DFT results

Compound	Symmetry	Functional	Magnetization M [μB/atom]
ScNb2O6	P2_1/c, #14	r2SCAN	0.10
Cs3AgPd2F9	P-3m1, #164	r2SCAN	0.00